Calculated properties

formula	symmetry	case	method	result
W2TeI2	Cmcm	-	G0W0@r²SCAN, before the exciton	calculated band gap by G0W0, before the exciton 1.10 eV
ThY2SiON4	Fmm2, No. 42	-	r2SCAN	net moment 0.0 μB per atom
CaHfW2N6	C2/c	-	HSE06	calculated band gap 2.9 eV
Bi(TeO3)I	Pnma	-	r²SCAN+D4	shear modulus 13 GPa; Young's modulus 33 GPa
Zn4Pt3Ni	Cmmm, No. 65	-	r2SCAN	density 13.82 g/cm³; energy above competing phases 13 meV/atom; cohesive energy 3.98 eV/atom; states at Fermi level 0.23 per eV per atom
Ga3Y4Te	Cmcm, No. 63	-	r2SCAN	shear modulus 45 GPa; Young's modulus 111 GPa
Ba2AuO3	Immm	neutral O vacancy, O-rich	r²SCAN+rVV10	defect formation energy 1.7 eV
AlZn2NaTe4	I-4, No. 82	-	HSE06	calculated least direct gap 2.01 eV; calculated band gap with spin-orbit coupling 1.73 eV
Pt	Pm-3n, No. 223	-	r2SCAN	energy of formation 0.3 eV per atom
Hf3Mg2Li2N6	C2/m, No. 12	neutral V_N center	r2SCAN	change of the net moment by a vacancy 0.00 μB
Sn3O4F4	P-4m2, No. 115	-	r²SCAN+rVV10	energy of formation -2.2 eV per atom
Nd2LaO4	R-3m, No. 166	-	r2SCAN	shear modulus 50 GPa; Young's modulus 134 GPa